{"compound": "GeSSe", "system": "sheet, -3% in-plane biaxial strain", "method": "HSE06", "remark": "doubtful: the result may owe much to the strain of another method's geometry", "calculated smallest direct gap [eV]": 1.272}
{"compound": "hexagonal Na3Sb", "system": "under uniaxial strain of +3% in the [1-100] direction, other dimensions fixed", "method": "PBEsol", "calculated smallest direct gap [eV]": 0.346, "experiment": "Na3Sb (hexagonal, Na3As type, P63/mmc): band gap 1.1 eV (n-type)"}
{"compound": "CaCO3", "space_group": "Pnma", "system": "(001) plane strained biaxially by +0.8%", "method": "HSE06@PBE", "calculated smallest direct gap [eV]": 7.040}
{"compound": "InGaAs2", "space_group": "P3m1", "system": "at 6 GPa", "method": "LDA", "remark": "doubtful: the gap is so narrow that the bands may be crossed or inverted", "calculated smallest direct gap [eV]": 0.027, "experiment": "Ga0.5In0.5As (alloy, F-43m): band gap 0.72 eV (polycrystal, 300 K, direct, n = 5e16 to 2.5e18 cm-3, photoconductivity)"}